DFT results

Within PBEsol, Ge substituting for Al (site 2 of 5) in La2AgAl7 (P-4m2) (1 in 28) is found to have an electronic density of states near the Fermi level (within about 0.4 eV) of 0.398 states/eV per atom. Within HSE06, Ti replacing Ca (next to 12 Al, 3 Ba and 1 Ca) in ordered Ba₀.₂₅Ca₀.₇₅Al₂ (P3m1) (1-in-9 replacement) is found to have an electronic density of states near the Fermi level (within about 0.4 eV) of 0.399 states/eV per atom, a near-E_F spin polarization of -2.27 %, a total spin moment per cell of 2.104 μ_B and a largest on-site spin moment of 1.729 μ_B. Au₃Sb (Pmmn) was studied in LDA, where its electronic density of states near the Fermi level (within about 0.4 eV) equals 0.332 states/eV per atom. Within PBEsol, a neutral Zn self-interstitial in ordered Ba₀.₅Sr₀.₅Zn (R3m) (28-atom simulation cell) is found to have an electronic density of states near the Fermi level (within about 0.4 eV) of 0.935 states/eV per atom. Ga₄Cu₄InMg₁₅ (C2) was studied in LDA, where its electronic density of states near the Fermi level (within about 0.4 eV) equals 0.369 states/eV per atom. A neutral vacancy on the Nb sublattice (site 1 of 4) in Nb₄Ta₂C₃ (Cm) (27-atom simulation cell) was studied in rev-vdW-DF2, where its electronic density of states near the Fermi level (within about 0.4 eV) equals 0.513 states/eV per atom. Within PBEsol, Hf replacing Ta in IrTaSi (Pnma) (x_Hf = 25%) is found to have an electronic density of states near the Fermi level (within about 0.4 eV) of 0.398 states/eV per atom. A neutral Ni vacancy (next to 8 Al, 4 Ni and 2 Ru) in Ti2Ru3Ni2Al3 (P4mm) (40-atom cell) was studied in HSEsol, where its electronic density of states near the Fermi level (within about 0.4 eV) equals 0.257 states/eV per atom. Within r2SCAN+rVV10, a neutral Si-on-Al antisite in AlYSi (P31m) (54-atom simulation cell) is found to have an electronic density of states near the Fermi level (within about 0.4 eV) of 0.381 states/eV per atom. Within LDA, a neutral vacancy on the Co sublattice in Ni₃Co₃ZrGe₆ (P31m) (39-atom simulation cell) is found to have an electronic density of states near the Fermi level (within about 0.4 eV) of 0.701 states/eV per atom. A neutral B interstitial in Y3In4 (R-3) (28-atom cell) was studied in r2SCAN+SOC, where its electronic density of states near the Fermi level (within about 0.4 eV) equals 0.573 states/eV per atom. Ti substituting for Hf in HfNb3V2N6 (P3m1) (1 in 4) was studied in HSE06, where its electronic density of states near the Fermi level (within about 0.4 eV) equals 0.203 states/eV per atom. Re replacing Au in A15 AuTa₃ (1-in-8 replacement) was studied in GAM, where its electronic density of states near the Fermi level (within about 0.4 eV) equals 1.015 states/eV per atom. Within HISS+SOC, NbCo₂Ge₂ (I4/mmm) is found to have an electronic density of states near the Fermi level (within about 0.4 eV) of 0.335 states/eV per atom. A neutral Pd-on-Co antisite in NiPdCoSi₆ (P3m1) (36-atom simulation cell) was studied in vdW-DF3-opt2, where its electronic density of states near the Fermi level (within about 0.4 eV) equals 0.240 states/eV per atom. Within PBEsol, N replacing C in Hf₂MgC (R3̄m) (1-in-13 replacement) is found to have an electronic density of states near the Fermi level (within about 0.4 eV) of 0.466 states/eV per atom.